First-principles data

Calculations on Th2N2ClF (R3m, no. 160) with GGA-PBEsol yield an average volume per atom of 18 Å3/atom. Calculations on Sn2AlMgBa (I-4m2, no. 119) with r²SCAN (remark: without LO-TO splitting) yield a highest Γ-point phonon frequency of 245 cm-1. Calculations on Mo2WNbTa2 (Cmmm, no. 65) with MACE-MPA-0 (machine-learned potential) yield an average volume per atom of 17 Å3/atom. Calculations on scandium arsenate (P2_1/c, no. 14) with r²SCAN yield an average electron effective mass of 0.53 m0. Calculations on Al3GaSb3As (Pmm2, no. 25) (+0.75% (100) biaxial strain) with GGA-PBEsol yield an average volume per atom of 28 Å3/atom. Calculations on rutile GeO2 (P42/mnm) (+1.6% uniaxial strain along [110]) with revM11 yield a theoretical Eg (direct) of 9.562 eV. In the lab, unstrained GeO2 (rutile, P42/mnm) shows a band gap of 4.68 eV. With CHGNet 0.3.0 (machine-learned potential), we obtain for SnIn2MgAs4 (I-42m, no. 121) (+0.5% (001) biaxial strain) (remark: without LO-TO splitting) a highest Γ-point phonon frequency of 201 cm-1. With r²SCAN, we obtain for Cu3Mg3S4Te2 (P3m1, no. 156) (pressure: 4 GPa) a volume strain εV of -5.980 %.